DFT results

Q: What does HISS give for a Ge vacancy near the SiO₂/strained Si₀.₇₅Ge₀.₂₅(001) interface (in-plane lattice parameter of Si) (4.7 Å from interface 2 on the Si₀.₇₅Ge₀.₂₅ side, at a site with 1 Ge and 3 Si nearest neighbours) (remark: one site in one model; a nearby site is lower; a lower state of another sort isn't counted; the defect moves or rebonds away from this site; not converged with the cell's size; the same calculation in HSE06 missed its lab check)?
A: The thermodynamic charge-state transition energy (0/-1) from the valence band top of Si₀.₇₅Ge₀.₂₅ is 0.39 eV.